Relaxed structures from a DFT study of interstitial H near the interface of ZrO2/SiO2 on Si(001)

They can include metastable forms and reference structures, such as a clean host or a free molecule. Learned potentials proposed many of the starting structures, and made any amorphous part.

A periodic cell (H5O130Si122Zr33, charge +1), relaxed in HSE06:
290
Lattice="10.8885 0 0 0 10.8885 0 1.0815 -0.3679 38.1182" pbc="T T T"
O 2.858 2.717 0.145
O 8.323 8.104 0.22
Si 4.023 3.852 0.299
Si 9.452 9.269 0.317
Si 1.604 1.719 0.44
Si 1.987 7.046 0.426
Si 7.208 6.963 0.524
Si 4.09 9.374 0.45
Si 7.496 1.811 0.592
Si 9.174 3.573 0.641
Si 2.827 0.046 1.647
Si 0.232 8.149 1.59
Si 8.46 0.022 1.736
Si 5.662 2.787 1.678
Si 3.02 5.451 1.746
Si 8.307 5.381 1.832
Si 5.629 8.183 1.762
Si 0.103 2.753 1.867
Si 4.267 1.379 3.003
Si 9.778 6.791 3.034
Si 1.526 9.533 3.034
Si 1.553 4.149 3.095
Si 7.022 9.567 3.071
Si 9.775 1.292 3.209
Si 6.918 4.104 3.186
Si 4.339 6.795 3.151
Si 5.624 0.025 4.408
Si 2.923 2.735 4.402
Si 2.911 8.185 4.41
Si 8.396 8.166 4.396
Si 8.345 2.704 4.458
Si 0.211 5.484 4.467
Si 0.247 10.838 4.519
Si 5.639 5.465 4.563
Si 1.6 1.371 5.813
Si 6.979 1.36 5.803
Si 4.246 4.077 5.828
Si 9.728 4.088 5.798
Si 1.567 6.842 5.806
Si 7.053 6.835 5.831
Si 4.281 9.54 5.787
Si 9.729 9.496 5.821
Si 8.359 -0.004 7.137
Si 2.947 0.015 7.182
Si 0.21 2.727 7.156
Si 5.635 2.726 7.16
Si 8.39 5.448 7.186
Si 2.908 5.47 7.159
Si 0.203 8.156 7.185
Si 5.658 8.191 7.162
Si 4.312 1.376 8.547
Si 9.714 1.36 8.5
Si 1.559 4.114 8.515
Si 6.997 4.08 8.52
Si 4.292 6.808 8.516
Si 1.568 9.526 8.522
Si 7.026 9.546 8.528
Si 9.743 6.805 8.56
Si 11.055 -0.023 9.85
Si 5.693 0.022 9.893
Si 8.346 2.707 9.875
Si 2.954 2.784 9.858
Si 5.647 5.445 9.882
Si 11.099 5.442 9.908
Si 2.95 8.18 9.881
Si 8.367 8.176 9.9
Si 1.561 1.378 11.093
Si 9.685 4.085 11.218
Si 1.586 6.82 11.243
Si 6.988 6.814 11.243
Si 4.356 9.532 11.225
Si 7.027 1.357 11.311
Si 4.316 4.105 11.294
Si 9.706 9.536 11.289
Si 2.969 0.087 12.421
Si 11.06 2.654 12.453
Si 2.969 5.516 12.629
Si 8.342 5.465 12.596
Si 11.11 8.174 12.601
Si 8.331 -0.04 12.719
Si 5.678 2.73 12.678
Si 5.684 8.176 12.659
Si 1.53 4.041 13.728
Si 1.674 9.607 13.765
Si 4.28 1.313 13.951
Si 9.786 1.324 13.951
Si 7.019 4.121 14.046
Si 9.732 6.819 13.957
Si 4.262 6.911 14.081
Si 7.008 9.477 14.178
Si 2.624 2.519 15.084
Si 10.934 5.179 15.086
Si 0.566 0.188 15.178
Si 8.729 2.97 15.211
Si 3.289 8.774 15.233
Si 5.868 5.76 15.344
Si 5.099 10.399 15.25
Si 8.246 7.849 15.495
O 1.569 1.395 15.627
O 9.841 4.086 15.698
O 7.067 6.769 15.799
H 0.827 5.799 16.179
O 3.045 3.336 16.43
O 8.177 2.208 16.553
O 11.213 10.255 16.585
H 5.37 -0.063 16.654
O 2.507 8.663 16.708
O 5.163 5.378 16.766
O 8.911 8.1 16.994
Si 1.3 9.371 17.545
Si 2.589 3.397 17.974
O 6.473 3.508 17.999
Si 7.883 2.718 18.052
O 1.076 4.006 18.122
O 10.049 5.94 18.051
Si 5.325 4.628 18.171
Si 9.805 7.53 18.228
O 11.242 8.264 18.249
O 9.23 3.504 18.536
O 2.653 1.917 18.596
O 3.829 4.208 18.664
Si 10.51 4.515 18.675
O 1.973 10.268 18.717
O 7.554 1.496 19.036
O 5.94 5.55 19.362
Si 2.058 0.768 19.534
O 9.061 7.777 19.686
O 11.444 1.26 19.939
O 6.683 10.11 20.061
Si 7.561 0.573 20.339
O 10.719 4.734 20.263
O 9.136 0.251 20.616
O 2.933 0.606 20.887
Si 6.361 5.18 20.877
Si 10.429 1.033 21.145
O 7.814 4.56 21.193
Si 9.218 8.002 21.282
Zr 5.99 8.796 21.334
O 5.267 4.147 21.521
O 6.334 6.648 21.585
O 7.055 1.254 21.712
O 10.351 8.987 21.719
O 3.252 5.765 21.78
Zr 9.728 4.472 21.87
O 10.057 2.41 21.986
O 4.149 8.243 22.001
O 9.356 6.594 22.137
O 7.849 8.542 22.074
O 2.818 3.164 22.237
Si 3.878 4.362 22.281
O 1.555 7.703 22.257
O 11.168 0.325 22.416
Si 3.02 7.192 22.479
O 5.451 10.241 22.66
Zr 3.089 1.058 22.793
Zr 0.71 9.247 23.215
O 11.283 4.784 23.256
Zr 7.581 6.621 23.377
O 2.618 9.979 23.379
Zr 6.574 0.866 23.594
O 4.846 1.901 23.658
O 1.634 1.851 23.907
O 3.857 4.566 23.946
O 6.461 5.008 23.929
O 8.85 4.88 24.02
Zr 10.453 1.574 24.052
O 8.422 1.996 24.114
O 3.345 7.199 24.147
O 5.891 7.602 24.153
Zr 4.455 9.197 24.213
Zr 1.851 3.86 24.297
O 10.645 -0.241 24.837
Zr 10.411 6.039 24.817
O 11.458 7.853 24.778
O 8.722 7.449 24.853
O 6.209 10.168 25.005
Zr 7.513 3.624 25.132
Zr 5.046 5.928 25.084
O 3.692 0.337 25.246
O 11.007 3.084 25.405
O 6.551 1.697 25.615
O 1.371 5.504 25.563
Zr 4.518 2.188 25.812
O 2.713 3.094 26.125
O 5.592 4.02 26.067
Zr 2.127 7.345 26.114
O 3.708 8.77 26.133
O 6.716 6.261 26.426
O 3.758 6.038 26.637
O 8.61 9.785 26.613
O 9.768 5.987 26.69
Zr 6.812 -0.244 26.865
Zr 8.307 7.583 26.857
Zr 10.526 10.437 26.901
O 1.476 0.801 27.035
O 8.001 3.74 27.034
O 1.279 9.144 27.001
Zr 3.032 10.468 27.04
O 9.947 1.473 27.179
Zr 0.939 2.743 27.289
O 4.711 0.917 27.491
O 6.534 8.808 27.684
Zr 6.516 4.912 27.993
O 1.862 6.846 28.142
O 9.981 7.922 28.112
O 7.248 1.142 28.316
O 10.397 3.917 28.345
Zr 8.881 2.492 28.535
Zr 3.375 5.466 28.542
O 4.889 3.678 28.597
O 2.206 3.82 28.728
O 8.021 6.194 28.661
Zr 9.956 5.884 28.872
O 5.223 6.376 28.918
O 2.77 9.636 29.02
O 10.564 10.288 29.014
Zr 11.709 8.501 29.12
Zr 5.599 1.913 29.323
O 0.844 1.776 29.515
O 7.292 3.474 29.545
Zr 5.833 8.276 29.523
O 5.417 10.367 29.78
O 3.754 1.416 30.061
O 11.031 6.964 30.262
O 9.224 1.862 30.433
Zr 2.267 2.723 30.422
O 3.102 5.861 30.575
O 7.4 8.195 30.586
H 3.523 6.727 30.742
Zr 3.651 10.254 30.652
Zr 10.797 0.41 30.752
O 9.531 4.678 30.925
O 4.404 8.35 31.041
O 0.914 9.375 31.049
O 5.852 2.516 31.397
Zr 7.917 3.274 31.561
O 1.134 3.905 31.698
O 1.846 0.934 31.805
O 3.57 3.572 32.028
Si 10.598 4.58 32.12
Si 7.686 8.444 32.152
O 7.048 4.958 32.269
O 9.805 0.035 32.444
O 9.154 7.918 32.433
Zr 11.135 7.952 32.383
O 7.379 9.99 32.498
Si 4.809 2.721 32.633
O 2.402 7.337 32.614
Zr 2.534 5.3 32.672
O 7.827 1.747 32.798
O 11.225 5.894 32.805
O 3.278 9.928 32.832
O 4.159 1.29 33.031
O 6.506 7.624 32.988
Si 8.351 0.263 33.113
Si 2.722 0.538 33.146
O 9.89 3.599 33.232
O 4.731 6.015 33.184
Si 6.383 5.966 33.311
Zr 4.102 8.035 33.279
O 5.364 3.403 34.003
O 11.159 8.793 34.16
O 1.927 0.767 34.496
O 2.447 5.275 34.602
O 8.218 0.09 34.727
O 7.208 5.85 34.705
Si 10.032 3.45 34.904
O 3.464 7.653 35.093
O 11.544 2.887 35.27
O 8.829 2.513 35.386
O 9.656 4.92 35.444
O 9.267 7.471 35.447
O 3.476 2.546 35.502
Si 5.093 2.84 35.54
O 6.209 1.642 35.63
Si 1.966 1.931 35.646
Si 10.739 8.18 35.592
Si 7.811 1.292 35.734
Si 8.506 6.06 35.68
Si 2.446 6.495 35.68
O 11.836 7.036 35.901
O 5.412 3.815 36.804
O 10.794 9.239 36.836
O 1.888 1.232 37.095
O 2.834 5.894 37.125
O 8.129 0.854 37.237
O 7.892 5.977 37.172
H 5.807 9.573 37.346
H 10.708 3.621 37.414
O 4.083 7.876 38.096

A periodic cell (H5O130Si122Zr33, charge -1), relaxed in HSE06:
290
Lattice="10.8885 0 0 0 10.8885 0 1.0815 -0.3679 38.1182" pbc="T T T"
O 3.022 8.248 0.006
O 2.866 2.713 0.214
Si 4.042 3.839 0.315
O 8.327 8.107 0.269
Si 9.466 9.264 0.294
Si 1.603 1.715 0.444
Si 2.004 7.038 0.402
Si 7.207 6.963 0.524
Si 4.107 9.377 0.466
Si 7.512 1.786 0.577
Si 9.183 3.562 0.647
Si 0.246 8.139 1.574
Si 2.831 0.042 1.657
Si 8.481 0.012 1.739
Si 5.682 2.766 1.681
Si 3.03 5.449 1.745
Si 8.309 5.372 1.831
Si 5.639 8.18 1.78
Si 0.106 2.743 1.884
Si 4.279 1.368 3.01
Si 9.788 6.784 3.026
Si 1.531 9.518 3.034
Si 1.564 4.144 3.097
Si 7.038 9.563 3.078
Si 9.782 1.28 3.223
Si 6.929 4.089 3.19
Si 4.342 6.787 3.159
Si 5.633 0.015 4.416
Si 2.932 2.728 4.406
Si 2.915 8.176 4.418
Si 8.408 8.155 4.398
Si 8.352 2.694 4.47
Si 0.217 5.476 4.467
Si 0.255 10.823 4.525
Si 5.646 5.452 4.565
Si 1.608 1.36 5.817
Si 6.984 1.35 5.814
Si 4.252 4.068 5.836
Si 9.737 4.079 5.805
Si 1.57 6.831 5.813
Si 7.06 6.824 5.833
Si 4.288 9.53 5.795
Si 9.736 9.484 5.829
Si 8.364 -0.016 7.147
Si 2.953 0.006 7.189
Si 0.216 2.716 7.162
Si 5.639 2.717 7.171
Si 8.395 5.437 7.193
Si 2.911 5.459 7.167
Si 0.208 8.145 7.196
Si 5.665 8.178 7.168
Si 9.719 1.349 8.508
Si 1.563 4.102 8.525
Si 7.002 4.07 8.53
Si 4.296 6.797 8.524
Si 1.573 9.517 8.53
Si 7.029 9.533 8.538
Si 4.315 1.367 8.558
Si 9.746 6.794 8.571
Si 5.695 0.013 9.903
Si 11.059 -0.033 9.861
Si 8.351 2.695 9.886
Si 2.955 2.772 9.873
Si 5.65 5.433 9.892
Si 11.099 5.428 9.92
Si 2.954 8.169 9.889
Si 8.369 8.162 9.912
Si 1.56 1.367 11.11
Si 9.686 4.07 11.235
Si 4.355 9.524 11.234
Si 7.028 1.348 11.322
Si 4.319 4.095 11.308
Si 1.588 6.809 11.25
Si 6.989 6.8 11.258
Si 9.709 9.525 11.299
Si 2.967 0.074 12.438
Si 11.062 2.641 12.476
Si 8.336 5.444 12.614
Si 2.969 5.508 12.641
Si 11.112 8.16 12.611
Si 8.332 -0.052 12.729
Si 5.679 2.72 12.694
Si 5.682 8.169 12.666
Si 1.536 4.032 13.746
Si 1.67 9.593 13.782
Si 4.279 1.303 13.965
Si 9.781 1.309 13.971
Si 9.732 6.802 13.962
Si 7.011 4.107 14.075
Si 4.258 6.913 14.088
Si 7.009 9.464 14.185
Si 2.627 2.511 15.11
Si 10.934 5.167 15.102
Si 0.56 0.17 15.201
Si 8.72 2.946 15.244
Si 3.285 8.772 15.26
Si 5.103 10.39 15.262
Si 5.852 5.759 15.361
Si 8.251 7.835 15.502
O 1.564 1.383 15.613
O 9.839 4.069 15.688
O 7.067 6.758 15.789
H 0.83 5.792 16.186
O 3.04 3.303 16.46
O 8.187 2.178 16.579
O 11.222 10.253 16.608
H 5.383 -0.068 16.66
O 2.511 8.675 16.728
O 5.109 5.417 16.764
O 8.93 8.095 16.975
Si 1.308 9.379 17.593
O 6.483 3.57 17.893
Si 2.582 3.379 18.015
O 10.052 5.933 18.026
Si 7.86 2.736 18.072
O 1.068 3.998 18.119
Si 5.318 4.655 18.171
Si 9.803 7.521 18.238
O 11.244 8.255 18.248
O 9.225 3.505 18.525
O 2.646 1.908 18.646
O 3.831 4.204 18.663
Si 10.505 4.518 18.699
O 1.985 10.275 18.749
O 7.432 1.565 19.067
O 5.948 5.57 19.337
Si 2.07 0.762 19.622
O 9.026 7.777 19.654
O 11.449 1.236 19.987
O 6.618 10.132 20.048
Si 7.51 0.584 20.347
O 10.721 4.761 20.264
O 9.105 0.281 20.488
Si 6.379 5.236 20.871
O 2.946 0.602 20.956
Si 10.363 1.035 21.144
O 7.823 4.581 21.134
Si 9.207 8.031 21.259
Zr 5.957 8.862 21.401
O 5.276 4.209 21.5
O 6.369 6.719 21.533
O 10.397 8.973 21.607
O 3.234 5.784 21.719
O 7.069 1.212 21.751
O 10.014 2.435 21.942
Zr 9.721 4.488 21.895
O 4.112 8.255 21.871
O 9.329 6.625 22.11
O 7.868 8.622 22.064
O 1.537 7.708 22.231
O 2.878 3.166 22.255
Si 3.888 4.41 22.271
O 10.967 0.284 22.444
Si 3.01 7.213 22.432
O 5.31 10.34 22.678
Zr 3.201 1.069 22.894
O 11.282 4.783 23.236
Zr 0.684 9.241 23.201
Zr 7.584 6.708 23.386
O 2.567 9.981 23.385
Zr 6.546 0.882 23.664
O 4.916 2.001 23.704
O 1.591 1.815 23.797
O 3.833 4.672 23.909
O 6.465 5.118 23.858
O 8.851 4.902 23.988
Zr 10.423 1.563 24.068
O 8.391 2.036 24.085
O 3.347 7.247 24.096
O 5.874 7.684 24.087
Zr 1.879 3.815 24.272
Zr 4.407 9.249 24.254
Zr 10.427 6.03 24.82
O 11.458 7.834 24.752
O 8.726 7.454 24.874
O 10.624 10.64 24.858
O 6.233 10.15 24.992
Zr 7.491 3.666 25.051
Zr 5.009 5.991 25.064
O 3.735 0.339 25.202
O 11.013 3.072 25.371
O 1.386 5.484 25.54
O 6.584 1.675 25.682
O 5.606 4.095 25.878
O 2.733 3 25.988
Zr 4.615 2.243 26.081
Zr 2.12 7.297 26.143
O 3.688 8.736 26.127
O 6.688 6.275 26.423
O 8.59 9.734 26.635
O 3.756 6.042 26.662
O 9.808 6.008 26.698
Zr 8.297 7.575 26.891
Zr 10.489 10.417 26.91
Zr 6.76 10.61 26.898
O 1.468 0.777 27.004
O 7.982 3.745 26.966
O 1.242 9.115 26.991
Zr 3.008 10.435 27.011
O 9.927 1.461 27.164
Zr 0.945 2.717 27.284
O 4.779 0.598 27.503
O 6.497 8.766 27.738
Zr 6.468 4.839 27.903
O 5.165 3.088 27.967
O 9.937 7.944 28.149
O 1.802 6.867 28.178
O 10.368 3.917 28.329
O 7.312 1.03 28.366
O 2.256 3.821 28.41
Zr 8.842 2.488 28.494
O 8.022 6.102 28.624
Zr 3.284 5.514 28.735
Zr 9.955 5.872 28.873
O 5.212 6.258 29.001
O 2.799 9.601 28.98
O 10.626 10.35 29.027
Zr 11.699 8.531 29.124
Zr 5.606 1.732 29.387
O 0.969 1.893 29.495
O 7.237 3.448 29.534
Zr 5.767 8.254 29.569
H 4.144 3.89 29.813
O 5.399 10.404 29.891
O 3.707 1.416 30.018
Zr 2.439 3.042 30.343
O 10.974 7.026 30.288
O 9.268 1.904 30.396
O 2.535 5.339 30.561
O 7.371 8.173 30.579
Zr 10.922 0.553 30.713
Zr 3.543 10.293 30.664
O 9.566 4.633 30.944
O 1.014 9.389 31.035
O 4.387 8.395 31.07
O 5.869 2.468 31.448
Zr 7.915 3.273 31.523
O 1.964 0.87 31.799
O 1.089 3.659 31.886
Si 7.722 8.442 32.133
O 3.585 3.515 32.188
Si 10.615 4.489 32.153
O 7.083 4.957 32.271
Zr 11.175 7.918 32.306
O 9.908 0.107 32.42
O 9.186 7.912 32.412
O 2.399 7.28 32.549
O 7.478 9.999 32.475
Zr 2.496 5.232 32.639
Si 4.849 2.667 32.694
O 7.886 1.758 32.793
O 11.236 5.845 32.766
O 3.29 9.896 32.897
O 6.548 7.628 32.989
Si 8.446 0.282 33.074
O 4.228 1.239 33.142
Si 2.766 0.519 33.173
O 4.768 5.993 33.181
Zr 4.086 7.991 33.193
O 9.828 3.626 33.313
Si 6.411 5.972 33.298
O 5.438 3.364 34.055
O 11.187 8.738 34.14
O 1.941 0.79 34.51
O 2.411 5.251 34.623
O 8.291 0.105 34.705
O 7.23 5.845 34.709
Si 10.026 3.458 34.948
O 3.452 7.641 35.065
O 11.538 2.888 35.331
O 8.832 2.524 35.478
O 9.667 4.918 35.54
O 9.278 7.47 35.477
Si 1.98 1.945 35.649
O 3.505 2.541 35.57
Si 5.128 2.805 35.563
Si 2.453 6.486 35.649
Si 10.764 8.161 35.569
Si 7.843 1.264 35.732
O 6.232 1.595 35.697
Si 8.511 6.062 35.685
O 11.851 7.04 35.974
O 5.448 3.781 36.84
O 10.788 9.236 36.828
O 1.896 1.239 37.114
O 2.87 5.894 37.115
O 8.162 0.791 37.243
O 7.871 6.004 37.184
H 10.759 3.626 37.447
H 5.837 9.583 37.376
